formula; space group; theory; result
La2Ru3Ge; R-3m; r2SCAN; "nearest neighbours (Ru–Ge) 2.60 Å; nearest neighbours (La–Ru) 2.93 Å"
CaCo2C2; I4/mmm; r2SCAN; volume 11.3 Å³ per atom
Ca2Pd3Ag; P63/mmc; r2SCAN; "absorption of a small sphere in water (400 to 700 nm) 20 μm²/μm³; absorption of a small sphere in water (700 to 1350 nm) 6.3 μm²/μm³"
Ti5Si3B; P63/mcm; r2SCAN; resistivity times mean free path along worst axis 21.3 ×10⁻¹⁶ Ω m²